Computed values

am-InGaZnO4 with a surface OH concentration of 6.9 per nm², surface Zn atom (bonded to 5 O; 1.3 Å below the adsorbate-free surface's top heavy atom) beside the adsorbed product of the step O-H* + O-GaMe2* → (O)2GaMe* + CH4 (earlier: GaMe3 binds at O-H and loses Me as CH4), adsorbate coverage of 0.86 per nm² by HSE06 ΔSCF on r2SCAN+rVV10 geometries (remark: its lab check passed, but had no case like this; one small patch, and a learned potential made the glass; the surface is metastable, as it has a lower form; the product may have lower forms) -> core-level Zn 2p3/2 binding-energy shift (relative to the substrate's own line) 0.20 eV